Computed values

Crystal; Space group; Theory; Result
hexagonal BaS2Sr; #194; r²SCAN+rVV10; "electron mass (in the ab plane) 0.66 m_e; electron mass (along c) 0.47 m_e"
tetragonal Au4Hf2Sn4Zr; #121; r²SCAN; "electron mass (in the ab plane) 1.0 m_e; electron mass (along c) 0.34 m_e"
monoclinic MoO6Sr2Zn; #14; r²SCAN; "electron mass (along b) 1.9 m_e; electron mass (at 4° from a) 2.1 m_e; electron mass (at 4° from the normal to the ab plane) 2.5 m_e"
monoclinic Cr3O14P4Sr; #14; r²SCAN+U; electron mass (at 5° from c) 13 m_e
orthorhombic F2HOP; #61; r²SCAN+rVV10; "electron mass (along b) 1.1 m_e; electron mass (along a) 1.3 m_e; electron mass (along c) 1.7 m_e"
triclinic Br6CoMnRb2; #2; r²SCAN+U+rVV10; "electron mass (at 3° from c) 1.6 m_e; electron mass (at 25° from the normal to the bc plane) 1.6 m_e; electron mass (at 7° from the normal to the ac plane) 1.7 m_e"
Cs3InP2; P-1; r²SCAN+rVV10; "electron mass (at 25° from [10−1]) 0.33 m_e; electron mass (at 17° from [111]) 0.34 m_e; electron mass (at 23° from the normal to the ac plane) 0.41 m_e"
rhombohedral Er3Na3S8Zr; #166; r²SCAN; "electron mass (in the ab plane) 0.68 m_e; electron mass (along c) 1.7 m_e"
monoclinic Br4Cl2TaTl2; #12; r²SCAN+rVV10; "electron mass (along [10−1]) 3.1 m_e; electron mass (at 25° from the normal to the ab plane) 6.1 m_e; electron mass (along b) 8.6 m_e"
beta-NaFeO2-type MgN2Si; -; r²SCAN; "electron mass (along b) 0.36 m_e; electron mass (along c) 0.37 m_e; electron mass (along a) 0.38 m_e"
monoclinic IrSbSe4; #12; r²SCAN+rVV10; "electron mass (along b) 0.52 m_e; electron mass (at 17° from the normal to the ab plane) 0.63 m_e; electron mass (at 17° from a) 1.2 m_e"
tetragonal FeH2LiO6P2; #122; r²SCAN+U; electron mass (along c) 16 m_e
trigonal Bi4Mg5Sr; #164; r²SCAN+rVV10; "electron mass (in the ab plane) 0.24 m_e; electron mass (along c) 0.73 m_e"
monoclinic BaO10Sc2Si3; #11; r²SCAN; "electron mass (at 3° from a) 10 m_e; electron mass (along b) 17 m_e; electron mass (at 3° from the normal to the ab plane) 48 m_e"
CePa2O7; R-3m; r²SCAN; electron mass (in the ab plane) 6.6 m_e
tetragonal Fe2MgO4; #91; r²SCAN+U; "electron mass (in the ab plane) 9.5 m_e; electron mass (along c) 3.4 m_e"
monoclinic Al5KS8; #12; r²SCAN; "electron mass (normal to the ab plane) 0.69 m_e; electron mass (along b) 0.79 m_e; electron mass (along a) 1.1 m_e"
rhombohedral Be2GeO4; #148; r²SCAN; "electron mass (in the ab plane) 0.52 m_e; electron mass (along c) 0.51 m_e"
monoclinic F5PuSr; #15; r²SCAN; electron mass (along a) 5.5 m_e
monoclinic Cl4Na2NpO2; #12; r²SCAN; "electron mass (along b) 2.5 m_e; electron mass (at 18° from [101]) 36 m_e"
orthorhombic Ag2CaS4Sn; #23; r²SCAN; "electron mass (along a) 0.25 m_e; electron mass (along c) 0.43 m_e; electron mass (along b) 0.49 m_e"
tetragonal O7PbTa2Tl2; #139; r²SCAN; electron mass (in the ab plane) 0.33 m_e
RbTlWCl6; P-31c; r²SCAN+U+rVV10; electron mass (in the ab plane) 3.6 m_e
tetragonal Cu2EuF8Li; #97; r²SCAN; electron mass (in the ab plane) 48 m_e